DFT results

## SiHCl₃ on hydroxylated β-Ga₂O₃(010) with 5.8 μ1-OH and 5.8 bridging OH per nm², molecular adsorption, coverage 0.73 nm⁻²
r2SCAN+rVV10 results
remark: at best metastable, as a reacted form is lower in r2SCAN+rVV10; a bond of the surface opens
shortest Cl(adsorbate)-Ga(surface) bond length: 2.46 Å
shortest Si(adsorbate)-O(surface) bond length: 1.74 Å
O-H(surf)···Cl hydrogen bond length (shortest, H···Cl): 1.91 Å
largest Si-Cl bond length change upon adsorption: 0.322 Å
largest Si-H bond length change upon adsorption: 0.083 Å